Calculated properties

HISS predicts that tungsten substituting for gallium together with added hydrogen near the amorphous Al2O3/amorphous InGa3Zn2O8 interface (6.3 Å into the amorphous InGa3Zn2O8 from interface 1) (remark: one site in one model; includes a wider rearrangement of the stack; an unsure charge correction; the same calculation in HSE06 missed its lab check) has a Fermi level above the amorphous InGa3Zn2O8 VBM at which charge states +4 and +3 have equal formation energy of 2.72 eV.